Simulation summary

Calculations on RhNi$_{2}$Ge in #123 with r²SCAN yield a n(Ge 4p) per atom summed over filled states of 2.9 and an occupied Ge 4p band centre relative to E$_{F}$ of -4.75 eV.
With HSE06, we obtain for CrS$_{6}$F$_{2}$ in #12 a calculated energy band gap of 2.13 eV.
Calculations on NiIr$_{2}$Ge in #69 with r²SCAN yield an absolute value of eQV_zz/h at the germanium nucleus of 7.24 MHz and a max. NQR freq. (Ge) of 1.16 MHz.
Calculations on VTa$_{3}$C$_{2}$As$_{2}$ in #156 with r²SCAN yield a first-neighbor distance r(V–C) of 2.13 Å, a first-neighbor distance r(Ta–C) of 2.20 Å, a first-neighbor distance r(V–As) of 2.56 Å and a first-neighbor distance r(Ta–As) of 2.65 Å.
With r²SCAN, we obtain for PbSrLi$_{2}$O$_{4}$ in #121 a mean Li Bader volume of 3.3 Å^3, a mean Sr Bader volume of 16.6 Å^3, a mean Pb Bader volume of 16.5 Å^3 and a mean O Bader volume of 16.4 Å^3.
Calculations on AgMnBr3 in C2/m with r²SCAN+U+rVV10 shifted to the HSE06 gap yield a static index of refraction (electronic only) of 2.02, an electronic part of the relative permittivity (ε$_{el}$) of 4.06, a real refractive index (589 nm) of 2.07, a long-wavelength refractive-index anisotropy of 0.054, a refractive-index anisotropy at 589 nm of 0.061 and a reciprocal dispersive power of 24.
Calculations on Ag$_{3}$Rb$_{2}$FrAs$_{2}$ in #166 with r²SCAN+rVV10 yield a volume per atom of 30.2 A^3/atom.
Calculations on Zn$_{6}$Rh$_{2}$Mg in #12 with r²SCAN yield a Drude plasma energy ħΩ_p of 5.65 eV, a Fermi-surface rms average of v$_{F}$ of 7.42 ×10⁵ m/s, a ρ$_{0λ}$ product of 12.0 ×10⁻¹⁶ Ω m², a minimum unscreened plasma frequency of 4.77 eV, a maximum plasma frequency of 6.53 eV and a resistivity × MFP along the best axis of 9.14 ×10⁻¹⁶ Ω m².
Calculations on Pd6In3Ga in P21/m with r²SCAN yield a worst-axis ρ$_{0λ}$ of 16.5 ×10⁻¹⁶ Ω m².
With r²SCAN+rVV10, we obtain for PrH$_{2}$I in #166 an energy spacing of the two uppermost valence bands of 0.96 eV.
Calculations on RuCoLa$_{2}$Ge$_{2}$ in #115 with r²SCAN yield a Drude plasma energy ħΩ_p of 2.28 eV, a Fermi-surface rms average of v$_{F}$ of 2.91 ×10⁵ m/s, a ρ$_{0λ}$ product of 31.4 ×10⁻¹⁶ Ω m², a minimum unscreened plasma frequency of 2.11 eV, a maximum plasma frequency of 2.60 eV and a resistivity × MFP along the best axis of 27.0 ×10⁻¹⁶ Ω m².
Calculations on CoMnY$_{2}$Si$_{2}$ in #115 with r²SCAN yield a partial DOS of Y 4d states at E$_{F}$ per eV and Y atom of 0.66, a partial DOS of Mn 3d states at E$_{F}$ per eV and Mn atom of 0.78, a partial DOS of Co 3d states at E$_{F}$ per eV and Co atom of 0.43 and a partial DOS of Si 3p states at E$_{F}$ per eV and Si atom of 0.14.
Calculations on MnZnBr$_{4}$ in #166 with r²SCAN+U+rVV10 yield a first-neighbor distance r(Zn–Br) of 2.63 Å and a first-neighbor distance r(Mn–Br) of 2.68 Å.
With r²SCAN, we obtain for In$_{2}$YLa$_{3}$ in #26 a n(La 5d) per atom summed over filled states of 2.2, an occupied La 5d band centre relative to E$_{F}$ of -1.30 eV, a n(La 4f) per atom summed over filled states of 0.1, an occupied La 4f band centre relative to E$_{F}$ of -0.75 eV, a n(Y 4d) per atom summed over filled states of 1.8 and an occupied Y 4d band centre relative to E$_{F}$ of -1.17 eV.
Calculations on CaPt3B in P4mm with r²SCAN yield a first-neighbor distance r(Pt–B) of 2.03 Å and a first-neighbor distance r(Ca–Pt) of 2.87 Å.
Calculations on FeCu$_{2}$Li$_{3}$O$_{6}$ in #12 with r²SCAN+U yield an electron DOS mass m$_{de}$ of 7.4 m_0, an effective conduction band density of states (300 K) of 5.1e+20 per cm³, an energy offset of the next same-spin conduction band of 0.03 eV, a hole effective mass m$_{h}$* of 2.3 m_0, a m$_{dh}$* of 4.7 m_0 and an effective density of states in the valence band at 300 K of 2.6e+20 per cm³.